First-principles data

Task: estimate the ωB97X-D3(BJ) result for the gas-phase protolysis GeH2F2 + HF → GeHF3 + H2.
Answer: length of the newly formed Ge–F bond in the first product 1.71 Å, MBO(Ge–F) for the new bond in the first product 1.02, Hirshfeld partial charge on the Ge atom of the first product 0.66 e, d(H–H) of the new bond in the second product 0.76 Å and bond order (Mayer) of the H-H bond created in the second product 1.00